Q: What does r2SCAN meta-GGA give for a Ga atom (bonded to 4 O; 3.63 Å from the defect) at an O vacancy holding one H (charge +1; as H on metal; the missing O was bonded to 1 In, 1 Ga and 2 Zn; nearest metals Zn at 1.9 Å, Zn at 1.9 Å, In at 2.2 Å, Ga at 2.5 Å and Ga at 3.6 Å) in amorphous InGaZnO_x (In/Ga/Zn molar ratio 1/4/1) (remark: such values missed their lab check; a learned potential made the glass)?
A: The C_Q(⁷¹Ga) is 28.4 MHz and the electric-field-gradient (EFG) asymmetry η is 0.23.

Q: What does HSE06 on r2SCAN geometries give for a Ga atom (neighbours O at 1.83, 1.86, 2.08 and 2.11 Å; H at 1.54 Å; nearest metal In at 3.20 Å; 1.54 Å from the defect) at an O vacancy holding two H (charge 0; as two H on metals; the missing O was bonded to 1 In and 2 Ga; nearest metals Ga at 1.9 Å, Ga at 2.0 Å, In at 2.5 Å, In at 3.1 Å and In at 3.3 Å) in amorphous In-Ga oxide (In:Ga = 2:1) (remark: such values missed their lab check; a learned potential made the glass)?
A: The C_Q(⁷¹Ga) is -36.2 MHz and the electric-field-gradient (EFG) asymmetry η is 0.68.

Q: What does HSE06 on r2SCAN geometries give for a Ga atom (with a share of the trapped electrons; neighbours O at 1.81, 1.92 and 1.95 Å; nearest metal Ga at 2.45 Å; 4.79 Å from the defect) at interstitial H (charge -1; as a hydroxyl; nearest metals Ga at 2.4 Å, Ga at 2.5 Å, Ga at 2.7 Å, Ga at 2.9 Å and Ga at 3.2 Å) in amorphous Ga2O3 (remark: such values missed their lab check; a learned potential made the glass; metals trap two of the electrons; includes a lasting rearrangement of the glass)?
A: The C_Q(⁷¹Ga) is 25.0 MHz and the electric-field-gradient (EFG) asymmetry η is 0.68.

Q: What does LAK on r2SCAN geometries give for a Ga atom (bonded to 4 O; 2.74 Å from the defect) at interstitial H (charge -1; as H on metal; nearest metals In at 1.8 Å, Zn at 2.1 Å, Ga at 2.7 Å, Zn at 3.1 Å and Ga at 3.5 Å) in amorphous In-Ga-Zn oxide (In:Ga:Zn = 3:2:1) (remark: such values missed their lab check; a learned potential made the glass; usually not the lowest form at this charge)?
A: The C_Q(⁷¹Ga) is 19.1 MHz.

Task: estimate the LAK on r2SCAN geometries result for a Ga atom (bonded to 4 O; 3.71 Å from the defect) at an O vacancy (charge +2; the missing O was bonded to 1 In and 2 Ga; nearest metals Ga at 2.2 Å, Ga at 2.4 Å, Ga at 2.8 Å, Ga at 2.8 Å and In at 2.9 Å) in amorphous indium-gallium oxide (1:5 In:Ga) (remark: such values missed their lab check; a learned potential made the glass).
Answer: C_Q(⁷¹Ga) 14.9 MHz

Task: estimate the LAK on r2SCAN geometries result for a Ga atom (bonded to 4 O; 3.21 Å from the defect) at an O vacancy (charge +2; the missing O was bonded to 1 In and 2 Ga; nearest metals Ga at 2.0 Å, In at 2.6 Å, Zn at 2.8 Å, Ga at 2.8 Å and Ga at 3.2 Å) in amorphous InGaZnO4 with a low mass density of 5.24 g cm⁻³ (remark: such values missed their lab check; a learned potential made the glass; includes a lasting rearrangement of the glass).
Answer: C_Q(⁷¹Ga) 8.1 MHz

Q: What does r2SCAN meta-GGA give for a Ga atom (bonded to 4 O; 2.75 Å from the defect) at interstitial H (charge -1; as H on metal; nearest metals In at 1.8 Å, In at 2.3 Å, Ga at 2.4 Å, Ga at 2.7 Å and Ga at 3.1 Å) in amorphous InGaZnO_x (In/Ga/Zn molar ratio 1/3/2) (remark: such values missed their lab check; a learned potential made the glass; usually not the lowest form at this charge; includes a lasting rearrangement of the glass)?
A: The C_Q(⁷¹Ga) is -17.5 MHz and the electric-field-gradient (EFG) asymmetry η is 0.12.

Q: What does r2SCAN meta-GGA give for a Ga atom (bonded to 4 O at 1.81 to 1.88 Å) (the higher in coupling of 2 such) in amorphous gallium-zinc oxide (1:2 Ga:Zn) (defect-free, quenched sample 3) (remark: such values missed their lab check; a learned potential made the glass)?
A: The C_Q(⁷¹Ga) is 12.0 MHz and the electric-field-gradient (EFG) asymmetry η is 0.75.